* Hg<sub>3</sub>Au<sub>2</sub>Y<sub>2</sub> (space group #12): HSE06 theoretical band-gap energy 0.00 eV
* ZnSrBa<sub>2</sub>, (110)-oriented film, about 8 Å thick, with Ca for the outermost Ba: optB88-vdW theoretical band-gap energy 0.00 eV
* AlZnAg<sub>2</sub>Y<sub>4</sub>(10-10) (space group #166), 5.8 Å film: HISS theoretical band-gap energy 0.00 eV
* MgCoGe (space group P4/nmm), (100) surface, 9.6 Å film: HISS theoretical band-gap energy 0.00 eV
* In<sub>5</sub>Ag (space group #123): LDA theoretical band-gap energy 0.00 eV
* Cu<sub>3</sub>CoPt<sub>2</sub>Ti<sub>2</sub> (space group #6): HSE06 theoretical band-gap energy 0.00 eV
* Cd<sub>3</sub>ZnMg<sub>2</sub>Se<sub>4</sub>Te<sub>2</sub> (space group #8): HSE06@PBE theoretical band-gap energy 1.56 eV
* MoTa<sub>5</sub> (space group #65): PBEsol theoretical band-gap energy 0.00 eV
* WGe<sub>2</sub>(101) (space group #139), 9.2 Å film: HSEsol theoretical band-gap energy 0.00 eV
* CrN(11-20) (space group #194), 5.3 Å film: LDA theoretical band-gap energy 0.00 eV
* GaY<sub>2</sub>Te (space group #166): HSE06 theoretical band-gap energy 0.00 eV
* WOF<sub>3</sub> (space group #63): vdW-DF2 theoretical band-gap energy 0.00 eV
* Au6Cu5 (space group Immm), (001) surface, 5.9 Å film: HSE06 theoretical band-gap energy 0.00 eV
* LuFrSe<sub>2</sub>(11-20) (space group #166), 4.1 Å film: HSE06 theoretical band-gap energy 3.29 eV
* Mo<sub>6</sub>W<sub>5</sub>Ta (space group #71): r²SCAN theoretical band-gap energy 0.00 eV
* ScNbN2 (space group P63/mmc), (11-20) surface, 4.6 Å film: HSE06 theoretical band-gap energy 0.00 eV
* Y<sub>4</sub>Si<sub>3</sub>Ge<sub>3</sub> (space group #8): vdW-DF-cx theoretical band-gap energy 0.00 eV
* Mo<sub>3</sub>W<sub>5</sub>(10-10) (space group #155), 4.1 Å film: HISS theoretical band-gap energy 0.00 eV
* body-centered tetragonal Ga(001), 11.2 Å film: HSE06 theoretical band-gap energy 0.00 eV; vs measured: bulk Ga (Cmce): band gap 0 eV (a metal, no gap)
* MoZrGe(010) (space group #62), 5.3 Å film: HSE06 theoretical band-gap energy 0.00 eV
* γ-PdCl2 (space group P21/c), sheet, 2 layers: HSE06 theoretical band-gap energy 2.25 eV
* Ni<sub>4</sub>PtPd<sub>3</sub>Fe<sub>4</sub>Co<sub>4</sub> (space group #12): PBEsol+DMFT theoretical band-gap energy 0.00 eV
* YFeGe2 (space group R-3m): HSE06 (remark: not the ground state) theoretical band-gap energy 0.00 eV
* Ga<sub>2</sub>In<sub>3</sub>Te<sub>5</sub>(110) (space group #139), 6.1 Å film: HSE06 theoretical band-gap energy 0.00 eV
* Nb<sub>2</sub>ScO<sub>6</sub>(001) (space group #14), 11.3 Å film: HSE06 theoretical band-gap energy 1.73 eV
* Rb2N3I (space group P4/mbm), (100) surface, 9.3 Å film: HSE06 theoretical band-gap energy 4.78 eV
* MgSeO<sub>3</sub> (space group #62): sX-LDA theoretical band-gap energy 5.27 eV
* Cd<sub>2</sub>MgIr<sub>4</sub>Si (space group #38): r2SCAN-L theoretical band-gap energy 0.00 eV
* CuLa<sub>6</sub>Se<sub>5</sub> (space group #12): HSE06 theoretical band-gap energy 0.00 eV
* AuCs<sub>3</sub>O (space group #194): evGW@r2SCAN theoretical band-gap energy 2.64 eV
* SnZr<sub>2</sub>La(001) (space group #63), 8.8 Å film: LDA theoretical band-gap energy 0.00 eV
* Al<sub>5</sub>Sc<sub>3</sub>Y<sub>16</sub>O<sub>36</sub> (space group #1): MVS theoretical band-gap energy 4.83 eV